Calculated properties

SrSi7P10 in P1
functional: DFT-r2SCAN
remark: signs depend on the cell's orientation
Pockels tensor component r52: 0.75 pm/V
Pockels tensor component r41: 0.53 pm/V
Pockels tensor component r53: -0.40 pm/V
Pockels tensor component r31: 0.40 pm/V
Pockels tensor component r21: -0.33 pm/V
Pockels tensor component r61: 0.17 pm/V

Ga3SiCN3 in Pm, no. 6
functional: DFT-r2SCAN
remark: signs depend on the cell's orientation
Pockels tensor component r23: -0.44 pm/V
Pockels tensor component r42: -0.31 pm/V
Pockels tensor component r62: 0.28 pm/V
Pockels tensor component r11: 0.26 pm/V
Pockels tensor component r53: 0.16 pm/V
Pockels tensor component r21: 0.14 pm/V

zinc aluminum telluride in P-42m, no. 111
functional: r2SCAN and r2SCAN+rVV10
remark: signs depend on the cell's orientation
Pockels tensor component r63: -3.14 pm/V
Pockels tensor component r41: -2.73 pm/V

ZnBeTe2 in Pna21
functional: r2SCAN and r2SCAN+rVV10
remark: signs depend on the cell's orientation
Pockels tensor component r33: 2.24 pm/V
Pockels tensor component r23: -1.04 pm/V
Pockels tensor component r42: -0.85 pm/V
Pockels tensor component r51: -0.83 pm/V
Pockels tensor component r13: -0.80 pm/V

ordered Mg0.4Cd0.2Zn0.4S in I-4m2, no. 119
functional: DFT-r2SCAN
remark: signs depend on the cell's orientation
Pockels tensor component r51: 1.38 pm/V
Pockels tensor component r13: 1.35 pm/V

Pb3GeO5 in P2_1, no. 4
functional: DFT-r2SCAN
remark: signs depend on the cell's orientation
Pockels tensor component r61: 1.07 pm/V
Pockels tensor component r63: 0.90 pm/V
Pockels tensor component r32: -0.80 pm/V
Pockels tensor component r43: -0.66 pm/V
Pockels tensor component r22: -0.47 pm/V
Pockels tensor component r52: -0.46 pm/V

SrLaTa2O3N3 in P1, no. 1
functional: DFT-r2SCAN
remark: signs depend on the cell's orientation
Pockels tensor component r33: 44.8 pm/V
Pockels tensor component r31: -26.7 pm/V
Pockels tensor component r42: 18.7 pm/V
Pockels tensor component r23: 16.8 pm/V
Pockels tensor component r51: 15.0 pm/V
Pockels tensor component r13: 12.3 pm/V

Cu3VTe2S2 in Cmm2, no. 35
functional: DFT-r2SCAN
remark: signs depend on the cell's orientation
Pockels tensor component r33: 1.37 pm/V
Pockels tensor component r51: -1.23 pm/V
Pockels tensor component r42: -0.27 pm/V
Pockels tensor component r13: -0.13 pm/V
Pockels tensor component r23: -0.04 pm/V

ordered Na0.25Li0.75NH2 in I-4, no. 82
functional: DFT-r2SCAN
remark: signs depend on the cell's orientation
Pockels tensor component r41: 0.59 pm/V
Pockels tensor component r51: 0.49 pm/V
Pockels tensor component r13: 0.27 pm/V
Pockels tensor component r63: -0.10 pm/V

Pb3ZrTi2O9 in Cm
functional: DFT-r2SCAN
remark: signs depend on the cell's orientation
Pockels tensor component r13: -27.8 pm/V
Pockels tensor component r62: 23.1 pm/V
Pockels tensor component r33: 20.2 pm/V
Pockels tensor component r11: 17.4 pm/V
Pockels tensor component r53: 17.3 pm/V
Pockels tensor component r42: 12.9 pm/V

SrAlSi5O2N7 in P1, no. 1
functional: DFT-r2SCAN
remark: signs depend on the cell's orientation
Pockels tensor component r63: 0.83 pm/V
Pockels tensor component r31: 0.69 pm/V
Pockels tensor component r32: -0.62 pm/V
Pockels tensor component r61: -0.61 pm/V
Pockels tensor component r52: 0.43 pm/V
Pockels tensor component r42: 0.42 pm/V

Nb12WO33 in C2, no. 5
functional: DFT-r2SCAN
remark: signs depend on the cell's orientation
Pockels tensor component r22: -11.1 pm/V
Pockels tensor component r61: -2.73 pm/V
Pockels tensor component r32: -1.95 pm/V
Pockels tensor component r12: -1.59 pm/V
Pockels tensor component r43: -0.66 pm/V
Pockels tensor component r41: 0.58 pm/V

ordered Ga0.25Al0.75N in Cm, no. 8
functional: DFT-r2SCAN
remark: signs depend on the cell's orientation
Pockels tensor component r53: 0.36 pm/V
Pockels tensor component r23: -0.14 pm/V
Pockels tensor component r31: 0.13 pm/V
Pockels tensor component r42: -0.06 pm/V

tantalum pentoxide in Cm, no. 8
functional: DFT-r2SCAN
remark: signs depend on the cell's orientation
Pockels tensor component r33: -1.83 pm/V
Pockels tensor component r11: -1.69 pm/V
Pockels tensor component r51: -1.45 pm/V
Pockels tensor component r62: 1.17 pm/V
Pockels tensor component r13: -0.99 pm/V
Pockels tensor component r21: -0.92 pm/V

NSe2 in P1, no. 1
functional: r2SCAN and r2SCAN+rVV10
remark: signs depend on the cell's orientation
Pockels tensor component r12: 10.2 pm/V
Pockels tensor component r22: 7.95 pm/V
Pockels tensor component r61: 6.73 pm/V
Pockels tensor component r32: 3.99 pm/V
Pockels tensor component r52: -2.18 pm/V
Pockels tensor component r63: -2.00 pm/V

ZnGa2Te3S in P1
functional: r2SCAN and r2SCAN+rVV10
remark: signs depend on the cell's orientation
Pockels tensor component r12: -0.52 pm/V
Pockels tensor component r22: 0.48 pm/V
Pockels tensor component r13: -0.43 pm/V
Pockels tensor component r62: 0.22 pm/V
Pockels tensor component r33: 0.16 pm/V
Pockels tensor component r21: 0.14 pm/V

Ca2GaAlO5 in Ima2, no. 46
functional: DFT-r2SCAN
remark: signs depend on the cell's orientation
Pockels tensor component r13: 1.02 pm/V
Pockels tensor component r33: -0.99 pm/V
Pockels tensor component r51: 0.93 pm/V
Pockels tensor component r23: 0.52 pm/V
Pockels tensor component r42: 0.16 pm/V

Li7TaO6 in R3, no. 146
functional: DFT-r2SCAN
remark: signs depend on the cell's orientation
Pockels tensor component r22: 0.83 pm/V
Pockels tensor component r33: 0.55 pm/V
Pockels tensor component r51: 0.26 pm/V
Pockels tensor component r11: 0.21 pm/V
Pockels tensor component r41: -0.18 pm/V
Pockels tensor component r13: -0.16 pm/V

K2SrCdSb2 in Pmc2_1, no. 26
functional: r2SCAN and r2SCAN+rVV10
remark: signs depend on the cell's orientation
Pockels tensor component r23: 3.05 pm/V
Pockels tensor component r42: 2.12 pm/V
Pockels tensor component r51: -0.69 pm/V
Pockels tensor component r33: -0.66 pm/V
Pockels tensor component r13: 0.50 pm/V

NH4BAsO4F in Cc, no. 9
functional: r2SCAN and r2SCAN+rVV10
remark: signs depend on the cell's orientation
Pockels tensor component r23: 0.97 pm/V
Pockels tensor component r11: -0.56 pm/V
Pockels tensor component r13: 0.55 pm/V
Pockels tensor component r51: 0.46 pm/V

β-BaMo2TeO9
functional: DFT-r2SCAN
remark: signs depend on the cell's orientation
Pockels tensor component r12: 6.46 pm/V
Pockels tensor component r32: 6.00 pm/V
Pockels tensor component r22: 5.27 pm/V
Pockels tensor component r61: 4.75 pm/V
Pockels tensor component r52: -2.74 pm/V
Pockels tensor component r43: 1.92 pm/V

ordered Hf0.5Zr0.5O2 in P2_1, no. 4
functional: DFT-r2SCAN
remark: signs depend on the cell's orientation
Pockels tensor component r32: -7.79 pm/V
Pockels tensor component r22: 7.32 pm/V
Pockels tensor component r12: -2.56 pm/V
Pockels tensor component r43: -2.03 pm/V
Pockels tensor component r61: -1.27 pm/V
Pockels tensor component r63: -0.32 pm/V

BaSrAuAs in F-43m, no. 216
functional: r2SCAN and r2SCAN+rVV10
remark: signs depend on the cell's orientation
Pockels tensor component r41: 1.68 pm/V

NaBaP in P-62m, no. 189
functional: r2SCAN and r2SCAN+rVV10
remark: signs depend on the cell's orientation
Pockels tensor component r11: -6.08 pm/V

Ca2CdAs2 in Cmc2_1, no. 36
functional: r2SCAN and r2SCAN+rVV10
remark: signs depend on the cell's orientation
Pockels tensor component r33: 2.97 pm/V
Pockels tensor component r51: -0.83 pm/V
Pockels tensor component r23: 0.71 pm/V
Pockels tensor component r13: 0.55 pm/V
Pockels tensor component r42: 0.01 pm/V

Bi6TiV2O16 in C2, no. 5
functional: DFT-r2SCAN
remark: signs depend on the cell's orientation
Pockels tensor component r32: 5.01 pm/V
Pockels tensor component r43: 4.90 pm/V
Pockels tensor component r61: 3.41 pm/V
Pockels tensor component r22: 2.70 pm/V
Pockels tensor component r63: 2.47 pm/V
Pockels tensor component r12: -1.74 pm/V

Ga7S10 in R32, no. 155
functional: DFT-r2SCAN
remark: signs depend on the cell's orientation
Pockels tensor component r11: 0.45 pm/V
Pockels tensor component r41: 0.36 pm/V

zinc oxide in P3m1, no. 156
functional: DFT-r2SCAN
remark: signs depend on the cell's orientation
Pockels tensor component r33: -4.25 pm/V
Pockels tensor component r13: 2.13 pm/V
Pockels tensor component r51: 1.99 pm/V
Pockels tensor component r22: 1.80 pm/V

CaYAl3O7 in Cmm2, no. 35
functional: DFT-r2SCAN
remark: signs depend on the cell's orientation
Pockels tensor component r51: 0.49 pm/V
Pockels tensor component r33: 0.43 pm/V
Pockels tensor component r42: -0.40 pm/V
Pockels tensor component r13: 0.29 pm/V
Pockels tensor component r23: 0.07 pm/V